DFT results

According to PET-MAD (a learned potential), O hopping along Si¹⁺-BH(for O)-Ge(for Si⁴⁺) at a Si(110)/SiO2 interface, model D (across 27: Si-O-Si 158°) has a formation energy relative to the atom in crystalline Si of -0.81 eV and an energy change in the hop of 0.448 eV. At the PET-MAD (a learned potential) level, a (10-13) grain boundary in Ru, second form, with O in hole 1 and O in hole 2 and O in hole 3 shows a segregation energy per defect of -1.13 eV, a boundary energy of -1.51 J/m² and an excess volume of 1.16 Å. At the PET-MAD (a learned potential) level, C hopping along O-Si⁴⁺-O in amorphous SiO2 with an oxygen vacancy (around 6: Si-O-Si 118° and 123°) at +0.2% strain shows an energy change in the hop of -1.20 eV and a migration barrier of 1.55 eV. According to BEEF-vdW (Quantum ESPRESSO), an O adlayer on a monolayer Ru film on the Au(111) substrate has a O adsorption energy at 1/4 ML of -4.01 eV, a O adsorption energy from 1/4 to 1/2 ML of -3.24 eV, a O adsorption energy from 1/2 to 1 ML of -2.38 eV, a change in work function at 1/4 ML of -0.03 eV and a upright O vibration at 1/4 ML of 359 cm⁻¹. According to PET-MAD (a learned potential), O hopping along Si²⁺-O-Si⁴⁺ at a Si(001)/SiO2 interface, model A (across 15: Si-O-Si 142°) has a formation energy relative to the atom in crystalline Si of 4.48 eV and an energy change in the hop of 0.000244 eV. At the PET-MAD (a learned potential) level, oxygen on a monolayer of Be on Co on Be(0001) at +6.5% strain shows a O adsorption energy at 1/4 ML of -5.57 eV, a O adsorption energy from 1/4 to 1/2 ML of -5.59 eV, a O adsorption energy from 1/2 to 1 ML of -4.87 eV and a upright O vibration at 1/4 ML of 476 cm⁻¹. At the BEEF-vdW (VASP, free layers: 2, layers: 4) level, O2 on O-covered Ta(110) (θ_O = 1/4 ML) shows a O2 dissociation barrier of 0.00 eV, a O2 dissociative adsorption energy of -8.99 eV and a work function before O2 arrives of 4.72 eV. At the HSE06+SOC level, the As-doped a-Pt0.50Si0.50/Si contact (sample 3, dopant on Si site 1 in plane 5, with 4 Si neighbors) shows a segregation energy from the bulk of -0.809 eV and a shift of the electron barrier of -1.36 eV. At the r2SCAN (VASP, relaxed, force limit: 0.01, k points: 4, spin orbit: False) level, substitutional Sn on Si site 1 (4 Si neighbors) in the film of the amorphous Ti0.33Si0.67/Si contact (sample 3) shows a segregation energy from the bulk of -0.326 eV, a shift of the electron barrier of 0.0309 eV and a volume added by the dopant of 8.70 Å³. According to LDA (SIESTA, unrelaxed, minimal basis), a (21-30) grain boundary in Ru with C in hole 1, in a 2-fold cell has a specific resistance of 0.4289 fΩ m². According to PET-MAD (a learned potential), a 2-fold supercell of the (10-12) ruthenium grain boundary with sulfur in interstice 2 and the host atom removed from the spacious site has a segregation energy per defect of -1.16 eV, a boundary energy of 0.707 J/m² and an excess volume of 0.579 Å. At the a tunnelling model on HSE06+SOC level, the In dopant occupying Si site 2 in plane 2 of an amorphous Hf0.50Si0.50 contact to Si (1 Hf and 4 Si nearest neighbors, sample 3) shows a log10 of the contact resistivity in Ω cm² of -8.73. According to the mean of r2SCAN and BEEF-vdW, O_ads on W(110) (O2 dose 30 L, dosing temperature 200 K) has an adsorption energy of the last O atoms of -3.38 eV and a mean O adsorption energy of -3.86 eV. According to PET-MAD (a learned potential), Be hopping along Si¹⁺-O-Si⁴⁺ at a Si(110)/SiO2 interface, model C (across 10: Si-O-Si 135°) has a formation energy relative to the atom in crystalline Si of -0.188 eV and a migration barrier of 1.31 eV. According to the mean of r2SCAN and BEEF-vdW, O/Zr(0001) at +4% strain has a O adsorption energy at 1/4 ML of -6.17 eV, a change in work function at 1/4 ML of -0.16 eV and an energy of swapping the top two layers under oxygen of 0.00 eV/atom. According to PET-MAD (a learned potential), the Σ13(510) W grain boundary co-doped with H in interstitial position 2 and S on the open W site has a segregation energy per defect of -1.14 eV and an excess volume of 1.25 Å. According to HSE06+SOC, Sb substituting for Ge in plane 2 (site 4, 3 Ge and 1 Si neighbors) at the a-Ti0.33(Si,Ge)0.67/Si0.5Ge0.5 interface, sample 1 has a segregation energy from the bulk of -0.771 eV and a shift of the electron barrier of -0.611 eV. According to PET-MAD (a learned potential), P hopping along O-Si⁴⁺-O at a Si(110)/SiO2 interface, model C (around 5: Si-O-Si 129° and 154°) at +3.0% strain has a formation energy relative to the atom in crystalline Si of 3.65 eV and an energy change in the hop of -0.776 eV. According to PET-MAD (a learned potential, grain ang: 18, relaxed ang: 14), the Ru (11-23) grain boundary (structure 2) has a boundary energy of 1.79 J/m² and an excess volume of 0.329 Å. According to HSE06 (VASP, on relaxed structures), the S diffusion step along O-Si⁴⁺-O (site 128, θ(Si-O-Si) = 166°, 131°) in an amorphous SiO2 network with a V_O defect has an energy change in the hop of -0.275 eV and a migration barrier of 2.11 eV. At the r2SCAN (VASP, relaxed) level, the In-doped a-Ti0.50Si0.50/Si contact (sample 7, dopant on Si site 3 in plane 3, with 4 Si neighbors) shows a segregation energy from the bulk of -1.10 eV, a shift of the electron barrier of 0.316 eV and a volume added by the dopant of 4.38 Å³. According to r2SCAN (VASP, on a learned potential's structure, coarse mesh), a Σ13(320) grain boundary in Rh with S in hole 1 and Si for its roomy atom and S for its tight atom has a segregation energy per defect of -1.14 eV and a boundary energy of -0.516 J/m². At the the mean of r2SCAN and BEEF-vdW level, O/Nb(110) at +3% strain shows a O adsorption energy at 1/4 ML of -4.98 eV, a change in work function at 1/4 ML of -0.09 eV, a upright O vibration at 1/4 ML of 458 cm⁻¹ and an energy of swapping the top two layers under oxygen of 0.00 eV/atom. According to r2SCAN (VASP, on a learned potential's structure, mesh ang: 32), the B-decorated Σ11(113) boundary in Mo (interstitial position 1) has a segregation energy per defect of -3.52 eV and a boundary energy of 0.308 J/m².